Simulation summary

Task: estimate the WC result for zinc-blende SiGe ((001) biaxial strain, ε = +1.5%) (remark: doubtful: the gap is so narrow that the bands may be inverted).
Answer: hole mass (harmonic mean over directions) 0.104 m_e

Q: What does PBE+U give for TiSiO4 (Cmmm)?
A: The hole mass (harmonic mean over directions) is 1.763 m_e.

Q: What does PBE give for ScRbF4 (#127) (remark: doubtful)?
A: The hole mass (harmonic mean over directions) is 1.756 m_e.

Task: estimate the LDA result for h-BN (P63/mmc) (remark: doubtful).
Answer: hole mass (harmonic mean over directions) 0.910 m_e

Q: What does PBE give for SnGe3S4 (Pm)?
A: The hole mass (harmonic mean over directions) is 0.447 m_e.

Task: estimate the LDA result for SnTiBa2O6 (#123) (under 12 GPa) (remark: doubtful).
Answer: hole mass (harmonic mean over directions) 1.082 m_e

Task: estimate the GLLB-SC result for SiMoN2Cl4 (#38).
Answer: hole mass (harmonic mean over directions) 1.672 m_e

Q: What does LDA give for a two-dimensional structure of HgPbSe2 (+1.5% in-plane biaxial strain) (remark: doubtful: the gap is so narrow that the bands may be inverted)?
A: The hole mass (harmonic mean over directions) is 0.065 m_e.

Q: What does GLLB-SC give for ScGa2AlSe6 (Cm) (at 3 GPa)?
A: The hole mass (harmonic mean over directions) is 0.519 m_e.

Task: estimate the LDA result for SiO2 (I41/amd).
Answer: hole mass (harmonic mean over directions) 2.432 m_e

Q: What does revPBE give for BaSrMg4As4 (P-3m1)?
A: The hole mass (harmonic mean over directions) is 0.261 m_e.

Task: estimate the PBE+D3(BJ) result for ZrTiS4 (#156) (+1.5% [11-20] uniaxial strain, lateral dimensions fixed) (remark: doubtful: the gap is so narrow that the bands may be inverted).
Answer: hole mass (harmonic mean over directions) 0.581 m_e